| Formula | Symmetry | Functional | Work function [eV] |
|---|---|---|---|
| Fe3GaB4 (1 1 0) surface | Pmmm, orthorhombic | r2SCAN meta-GGA | 4.72 |